formula & case & theory & E$_{vac}$ − E$_{CBM}$ [eV] \\
\hline
α-lanthanum sulfide(010) surface & 8.2 Å slab & LDA & 3.56 \\